Task: estimate the one-shot HSE06 on r2SCAN+rVV10 orbitals and geometries result for a free-standing (011) slab of polar orthorhombic (Pca21) HfO2 with 8 cation layers (polarization along c, chlorine substituted for oxygen 2:1 on both surfaces, 1 O replaced per surface per 37 Å² cell) (remark: not checked against measurements; includes the effect of the field from its faces' net charge; it may have no barrier to the lower form; only metastable).
Answer: slab excess energy over the bulk crystal and isolated HCl and H2O at 0 K, divided by the combined area of both faces 0.745 J/m^2 and formation energy relative to bulk monoclinic P21/c and gas-phase HCl and H2O at 0 K 287.7 meV per cation

Q: What does PBEsol on r2SCAN+rVV10 geometries give for a free-standing (111) slab of polar orthorhombic (Pca21) ZrO2 with 5 cation layers (polar axis c, with 1 × (O²⁻ added on the positive face and O²⁻ taken off on the negative face) per 46 Å² cell) (remark: not checked against measurements; includes the effect of the field from its faces' net charge)?
A: The slab energy in excess of the bulk crystal divided by the total area of both surfaces is 1.278 J/m^2, the ΔE vs. bulk monoclinic (P21/c) is 417.2 meV per cation and the formation energy per surface charge pair, referenced to the bare film (negative values are favorable) is -0.077 eV.

Q: What does HSE06 on r2SCAN+rVV10 geometries give for a free-standing (001) slab of polar orthorhombic (Pca21) Hf0.5Zr0.5O2 with 6 cation layers ([001] polar axis, layer-by-layer Hf/Zr ordering, O → 2 F exchange on both faces (2 per face per 26 Å²), faces assigned by as-cut polarity) (remark: not checked against measurements; the film left that phase as it relaxed, and what it became depends on the search)?
A: The slab excess energy over the bulk crystal and isolated HF and H2O at 0 K, divided by the combined area of both faces is -1.545 J/m^2, the formation energy relative to bulk monoclinic P21/c and gas-phase HF and H2O at 0 K is -357.8 meV per cation and the vacuum level offset ΔE_vac (positive polar face minus negative polar face) is 0.00 eV.